Relaxed structures from a DFT study of these cases:
- MoCl5 adsorbed on a full inhibitor layer of (dimethylamino)trimethylsilane (bound by SiMe3(NMe2) + H* → SiC3H9* + C2H7N; 2.5 per nm²) on α-cristobalite SiO2(101) with 4.9 single silanols per nm²
- the reaction O-H* + MoCl5 → O-MoCl4* + HCl at a full inhibitor layer of (dimethylamino)trimethylsilane (bound by SiMe3(NMe2) + H* → SiC3H9* + C2H7N; 2.5 per nm²) on α-cristobalite SiO2(101) with 4.9 single silanols per nm²
- the reaction O-[C3H9Si]* + MoCl5 → O-MoCl4* + [C3H9Si]Cl at a full inhibitor layer of (dimethylamino)trimethylsilane (bound by SiMe3(NMe2) + H* → SiC3H9* + C2H7N; 2.5 per nm²) on α-cristobalite SiO2(101) with 4.9 single silanols per nm²
- MoCl5 adsorbed on a full inhibitor layer of (dimethylamino)trimethylsilane (bound by SiMe3(NMe2) + H* → SiC3H9* + C2H7N; 2.5 per nm²), less one molecule per cell, on α-cristobalite SiO2(101) with 4.9 single silanols per nm²
- the reaction O-H* + MoCl5 → O-MoCl4* + HCl at a full inhibitor layer of (dimethylamino)trimethylsilane (bound by SiMe3(NMe2) + H* → SiC3H9* + C2H7N; 2.5 per nm²), less one molecule per cell, on α-cristobalite SiO2(101) with 4.9 single silanols per nm²
- the reaction O-[C3H9Si]* + MoCl5 → O-MoCl4* + [C3H9Si]Cl at a full inhibitor layer of (dimethylamino)trimethylsilane (bound by SiMe3(NMe2) + H* → SiC3H9* + C2H7N; 2.5 per nm²), less one molecule per cell, on α-cristobalite SiO2(101) with 4.9 single silanols per nm²

They can include metastable forms and reference structures, such as a clean host or a free molecule. Learned potentials proposed many of the starting structures, and made any amorphous part.

A slab (C9Cl5H40MoO64Si35, net moment 1 μB), relaxed in r2SCAN+rVV10 with the first 40 atoms held:
154
Lattice="12.8567 0 0 -2.0524 12.6918 0 0 0 25" pbc="T T F"
H 7.08 2.814 6
H 3.353 5.987 6
H -0.375 9.16 6
H 8.755 12.333 6
H 1.73 0.184 6.474
H 10.859 3.357 6.474
H 7.132 6.53 6.474
H 3.405 9.703 6.474
O 5.86 1.102 7.332
O 2.133 4.275 7.332
O 11.262 7.448 7.332
O 7.535 10.621 7.332
Si 6.589 2.542 7.355
Si 2.862 5.715 7.355
Si -0.866 8.888 7.355
Si 8.264 12.061 7.355
Si 2.254 0.295 7.843
O 9.267 0.518 7.774
Si 11.383 3.467 7.843
O 5.539 3.691 7.774
Si 7.656 6.64 7.843
O 1.812 6.864 7.774
Si 3.929 9.813 7.843
O 10.941 10.037 7.774
O 0 2.816 7.898
O 9.129 5.989 7.898
O 5.402 9.162 7.898
O 1.675 12.335 7.898
Si 5.232 0.017 8.345
O 2.383 1.84 8.29
Si 1.505 3.19 8.345
O 11.512 5.013 8.29
Si 10.634 6.363 8.345
O 7.785 8.186 8.29
Si 6.907 9.536 8.345
O 4.058 11.358 8.29
O 7.806 2.577 8.414
O 4.078 5.75 8.414
O 0.351 8.923 8.414
O 9.481 12.096 8.414
Si 5.382 4.9 8.841
Si 1.646 8.066 8.846
Si 10.779 11.238 8.848
Si 9.106 1.719 8.858
O 10.412 2.671 8.865
O 6.684 5.851 8.863
O 2.952 9.016 8.862
O -0.776 12.196 8.866
O 5.254 0.637 9.835
O 10.689 7.074 9.774
O 6.993 10.165 9.82
O 1.438 3.684 9.91
O 5.191 4.362 10.343
O 1.424 7.472 10.328
O 10.572 10.669 10.342
O 8.933 1.167 10.372
O 9.439 5.262 11.167
Si 10.072 6.75 11.214
O 5.448 8.565 11.227
Si 4.629 0.428 11.306
Si 6.323 9.92 11.257
O 1.742 11.737 11.33
Si 0.968 3.569 11.466
O 8.934 7.844 11.55
O 5.362 11.176 11.55
O 3.695 1.684 11.672
O 0.156 2.184 11.75
Si 5.777 4.625 11.827
O -0.015 4.8 11.84
Si 1.985 7.709 11.827
Si 9.419 1.347 11.908
Si 11.09 10.775 11.868
O 7.256 4.006 11.952
O 3.437 7.019 11.968
O -0.286 10.157 12.011
O 10.873 0.674 12.135
O 5.881 6.186 12.235
O 2.158 9.281 12.156
O 9.565 2.899 12.323
Si 8.791 4.314 12.315
O 11.266 6.903 12.27
Si 4.937 7.496 12.326
O 5.816 0.401 12.404
O 7.467 9.832 12.393
Si 1.23 10.594 12.363
O -1.673 12.316 12.366
O 2.224 3.61 12.484
Si 12.387 0.968 12.589
Si 8.785 8.948 12.724
Si 5.086 12.232 12.737
Si 3.581 2.799 12.849
O 4.79 3.871 12.838
Si -0.335 6.057 12.825
O 10.048 9.957 12.788
O 8.377 0.573 12.871
O 0.967 7.016 12.868
O 8.906 5.109 13.735
O 5.017 8.183 13.791
O 1.262 11.108 13.895
H 8.643 7.227 14.122
H 5.019 10.492 14.139
O 4.788 11.429 14.113
O 12.42 1.274 14.227
H 6.748 2.179 14.195
O 8.641 8.195 14.154
H 2.053 11.527 14.247
O 3.632 2.111 14.298
H 9.691 4.919 14.273
O -0.856 5.649 14.294
H 7.984 11.506 14.341
H 3.317 5.69 14.66
H -0.318 5.058 14.841
H 7.244 10.011 14.934
H 6.451 3.711 15.009
H 2.317 7.111 14.963
C 6.394 2.628 15.124
H -1.772 10.965 15.115
H 6.491 5.932 15.215
C 7.656 10.974 15.236
C 3.192 6.559 15.313
Si 4.705 7.636 15.347
Cl 1.093 3.634 15.382
H 10.664 9.288 15.474
Si 4.685 2.048 15.601
Cl 10.503 3.017 15.616
H 3.536 12.43 15.633
H 6.859 11.566 15.69
H 7.097 2.343 15.913
C 6.199 6.7 15.936
C 10.702 10.298 15.887
Mo -0.295 1.919 15.96
H 3.526 9.707 16.041
H 7.054 7.367 16.065
C 4.837 0.289 16.2
H 1.845 12.431 16.184
H 2.968 6.193 16.319
C 4.386 9.136 16.399
H 5.242 9.813 16.447
Cl 1.489 0.571 16.494
Si 9.012 10.76 16.463
H 3.945 4.177 16.618
H -1.453 10.312 16.722
H 6.004 6.204 16.89
C 4.07 3.151 16.968
Cl 11.15 0.094 17.222
H 5.178 0.306 17.24
H 3.124 2.819 17.397
H 4.164 8.82 17.422
H 8.4 8.739 17.68
H 4.818 3.164 17.766
C 8.477 9.795 17.954
Cl -0.346 2.754 18.115
H 7.503 10.122 18.319
H 9.2 9.878 18.767
